DFT results

At the r2SCAN+rVV10 level, a polar o-phase (Pca21) Hf₀.₅Zr₀.₅O₂ (101) film with 8 layers of metal ions and vacuum on both sides (polar axis c, Hf and Zr in alternate planes, with 3 HCl taken up on each face per 37 Å² cell) (remark: not checked against measurements; it may have no barrier to the lower form; only metastable) shows a mean bond length of OH bound to 2 cations (inside the film) of 2.20 Å and a mean Bader charge of OH bound to 2 cations (inside the film) of -0.74 e.